Simulation summary

[HSE06] (0001)-oriented BaCa2P2 surface (#164), Ca-terminated, with P beneath, from the bulk band edges: E_vac − E_VBM = 3.3 eV
[HSE06] (010)-oriented double perovskite Ca2CrTaO6 surface, terminated by 2 O, with Ca beneath, from the bulk band edges: E_vac − E_VBM = 6.8 eV
[HSE06] (100)-oriented Bi2Cu2O2TeSe surface (#99), BiCuOTe-terminated, with BiCuOSe beneath, from the bulk band edges: E_vac − E_VBM = 4.3 eV
[HSE06] Ca2CoSbO6 (P21/c), (10-1) surface, ending in 2 O over O, from the bulk band edges: E_vac − E_VBM = 7.0 eV
[r²SCAN+U] Ni2V2O7 (P21/c), (010) surface, ending in O (out of Ni2O5) over V, O, Ni2O4 (out of Ni2O5) and O, from the bulk band edges: E_vac − E_VBM = 8.2 eV
[HSE06] (110)-oriented MnGa2F6 surface (#15), F-terminated, with Ga and F beneath, from the bulk band edges: E_vac − E_VBM = 8.7 eV
[HSE06] (111)-oriented IrGa3 surface (#136), terminated by half a layer of Ga, with Ga beneath, from the bulk band edges: E_vac − E_VBM = 4.6 eV
[r²SCAN] Sr2CuWO6 (I4/m), (001) surface, ending in half a plane of Sr over O, from the bulk band edges: E_vac − E_VBM = 3.1 eV
[r²SCAN] Hg2CdZnS4 (I-42m), (102) surface, ending in S over Hg2CdZnS2, from the bulk band edges: E_vac − E_VBM = 5.9 eV
[r²SCAN] (100)-oriented orthorhombic indium tungstate surface, O-terminated, with O and WO beneath, from the bulk band edges: E_vac − E_VBM = 8.8 eV
[r²SCAN] LiTaF6 (R-3), (11-26) surface, ending in F over 2 F, from the bulk band edges: E_vac − E_VBM = 11.0 eV
[r²SCAN] (10-17)-oriented ilmenite-type zinc metatitanate surface, O-terminated, with Zn, O and Ti2O2 beneath, from the bulk band edges: E_vac − E_VBM = 7.3 eV
[r²SCAN] (10-10)-oriented SrAs2O6 surface (#162), terminated by 2 O, with As beneath, from the bulk band edges: E_vac − E_VBM = 9.0 eV
[r²SCAN] Zn2SnGeN4 (I-4), (101) surface, ending in half a plane of Zn over N and Zn, from the bulk band edges: E_vac − E_VBM = 6.1 eV
[r²SCAN] (112)-oriented AgBiCu2F8 surface (#97), F-terminated, with F, F, F and AgBiCu2 beneath, from the bulk band edges: E_vac − E_VBM = 6.9 eV
[HSE06] (10-11)-oriented InAlO3 surface (#194), terminated by half a layer of In, with 2 O beneath, from the bulk band edges: E_vac − E_VBM = 6.5 eV
[HSE06] CoSc7I12 (R-3), (10-10) surface, ending in I over I, I (out of ScI), Sc (out of ScI), I, Sc, I, I, Sc and CoSc, from the bulk band edges: E_vac − E_VBM = 4.6 eV
[r²SCAN+rVV10] (111)-oriented TiSnO3 surface (#11), terminated by Sn (out of SnO), with O, O, O (out of SnO) and Ti beneath, from the bulk band edges: E_vac − E_VBM = 5.3 eV
[HSE06] (100)-oriented Aurivillius-phase SBT surface (#36), terminated by half a layer of O, with Bi beneath, from the bulk band edges: E_vac − E_VBM = 8.6 eV
[HSE06] (100)-oriented FeTi2O2(PO4)2 surface (#14), terminated by half a layer of Fe, with O beneath, from the bulk band edges: E_vac − E_VBM = 6.8 eV
[r²SCAN+U] (001)-oriented NiAu2F8 surface (#14), F-terminated, with F and Au beneath, from the bulk band edges: E_vac − E_VBM = 10.0 eV
[HSE06] (010)-oriented K2PdP2 surface (#63), K-terminated, with 2 P beneath, from the bulk band edges (remark: The ionisation energy lies outside the usual range, so it may be wrong): E_vac − E_VBM = 2.1 eV
[r²SCAN] CuAu-ordered GaAlAs2 (P-4m2), (100) surface, ending in AlAs over GaAs, from the bulk band edges: E_vac − E_VBM = 5.3 eV
[HSE06] (111)-oriented B2 barium selenide surface, terminated by half a layer of Se, with Ba beneath, from the bulk band edges: E_vac − E_VBM = 4.7 eV [experiment: BaSe (cubic, Fm-3m): ionisation energy = 4.7 eV (298 K, photoelectric threshold)]